Computed values

According to PBEsol, Mg2NiSO3 [Amm2] (remark: doubtful: the cell and its end members may not have kept one structure) has an energy of mixing from Mg2NiO4 and Mg2NiS4 in the Cmmm structure of -19.70 meV/atom.